Within r2SCAN, Ir3Ru7 [No. 156] (remark: doubtful: it includes the strain energy of another functional's geometry) is found to have an E_form of -0.03 eV per atom.
Within AM05, MgZnO2 [R-3m] is found to have an E_form of -2.06 eV per atom.
PbAl2ZrO6 [R32] was studied in PBE (remark: doubtful: it includes the strain energy of another functional's geometry), where its E_form equals -2.54 eV per atom.
Cu3LiO2 [No. 166] was studied in PBEsol, where its E_form equals -0.76 eV per atom.
Within PBEsol, Cd2STe [No. 166] (remark: doubtful: it includes the strain energy of another functional's geometry) is found to have an E_form of -0.34 eV per atom.
galena (PbS) [Fm-3m] was studied in vdW-DF2, where its E_form equals -0.91 eV per atom. When it is measured, the formation enthalpy is -100.4 kJ/mol, or -0.5203 eV/atom (298 K).
Within revPBE, B2NP [No. 8] (remark: doubtful: it includes the strain energy of another functional's geometry) is found to have an E_form of -0.20 eV per atom.
Within r2SCAN, Ga2AlSbAs2 [Imm2] is found to have an E_form of -0.38 eV per atom.
Within PBEsol, O2SSnTi [No. 25] (remark: doubtful: it includes the strain energy of another functional's geometry) is found to have an E_form of -1.77 eV per atom.
Within PBEsol, Ru3Si2 [No. 187] is found to have an E_form of -0.14 eV per atom.
As5In6Sb [No. 156] was studied in r2SCAN, where its E_form equals -0.35 eV per atom.
Within WC, Na3NbO8 [No. 121] (remark: doubtful: it includes the strain energy of another functional's geometry) is found to have an E_form of -1.39 eV per atom.
HfO8Si2Zr [No. 35] was studied in PBE, where its E_form equals -2.83 eV per atom.
BiMnPbSr [No. 139] was studied in MACE-MPA-0 (machine-learned potential) (remark: not the ground state), where its E_form equals -0.17 eV per atom.
MoSe8TiZr2 [No. 10] was studied in LDA (remark: doubtful: it includes the strain energy of another functional's geometry), where its E_form equals -1.03 eV per atom.
Al2HfZrSi2 [P-3m1] was studied in PBE, where its E_form equals -0.29 eV per atom.
AlGaSb2 [No. 12] was studied in PET-OMAD-S (machine-learned potential), where its E_form equals 0.04 eV per atom.
Within LDA, AlGa5N5Sb [No. 8] (remark: doubtful: it includes the strain energy of another functional's geometry) is found to have an E_form of -0.46 eV per atom.
AgCoSn [I4/mmm] was studied in r2SCAN (remark: doubtful), where its E_form equals 0.28 eV per atom.
RbNbNCl [P-6m2] was studied in PBE (remark: doubtful: it includes the strain energy of another functional's geometry), where its E_form equals -0.54 eV per atom.
LiTaS3 [Amm2] was studied in PW91 (remark: doubtful: it includes the strain energy of another functional's geometry), where its E_form equals -0.84 eV per atom.
Ag2AlGaTe4 [No. 82] was studied in BLYP (remark: doubtful: it includes the strain energy of another functional's geometry), where its E_form equals -0.28 eV per atom.
BiHfNaO6Ti [No. 216] was studied in PBEsol, where its E_form equals -2.53 eV per atom.
CdGe4Ni3O8 [No. 6] was studied in r²SCAN+rVV10 (remark: not the ground state; doubtful: it includes the strain energy of another functional's geometry), where its E_form equals -0.98 eV per atom.